[DFT (LDA)] Pb3CdSn2Te4Se2 in Cmmm, #65: density of states within about 0.4 eV of the Fermi level = 0.116 states/eV per atom